First-principles data

## zinc-blende gallium(III) nitride
Boltzmann equation in r2SCAN results
off-diagonal share of the lattice thermal conductivity at 300 K from r2SCAN Boltzmann transport: 1.00 %
r2SCAN Boltzmann-transport lattice thermal conductivity anisotropy (highest/lowest direction) at 300 K: 1.00
κ_lat along the lowest-conductivity axis (T = 300 K, BTE, r²SCAN): 224.11 W/(m·K)
r2SCAN Boltzmann-equation mean phonon linewidth relative to frequency at 300 K: 0.20 %
avg. lattice thermal conductivity (LTC) at 300 K with the r2SCAN meta-GGA: 224.1 W/(m·K)
expt.: GaN (phase not stated): thermal conductivity 2.3 W/(cm K), or 230 W/(m K) (single crystal, freestanding bulk, low dislocation density)

## (130)-oriented V3PN surface (space group #63)
r2SCAN results
vacuum work function: 4.08 eV

## Pd5P (space group #12)
r2SCAN results
formation energy per atom: -0.34 eV/atom

## CaSi2O5 (space group #2)
r2SCAN results
κL along the highest-κ direction at 300 K (r2SCAN, BTE): 8.80 W/(m·K)